1. spinel MgLu2S4, relaxed from Fd-3m: PW91 energy difference ΔE with respect to the I41/amd phase 0.000 meV/atom